- AgAl2S3I (Cm): r²SCAN theoretical electronic band gap 2.40 eV
- ScTl2InCl6 (R3), +3% uniaxial strain along [1-100]: HSE theoretical electronic band gap 3.67 eV
- Te2Se (R3m), -3% biaxial strain in the (0001) plane: r²SCAN+D3(BJ) theoretical electronic band gap 0.57 eV
- wurtzite beryllium oxide, +3.6% [1-100] uniaxial strain, lateral dimensions fixed: revM11 theoretical electronic band gap 15.24 eV [experimental value: unstrained BeO (P63mc): band gap = 10.6 eV]
- C1 Ge2 Si1 Sn4 (Amm2, orthorhombic), uniaxial strain ε = -0.8% along [100]: WC theoretical electronic band gap 0.00 eV
- Ca3 N1 Sb1 (Pm-3m, cubic): GW (G₀W₀@PBE) theoretical electronic band gap 0.98 eV
- P2 Si2 Ta1 V1 (P4mm, tetragonal): r²SCAN theoretical electronic band gap 0.00 eV
- Li2InCl3 (Immm): rMS-RPBEl theoretical electronic band gap 3.30 eV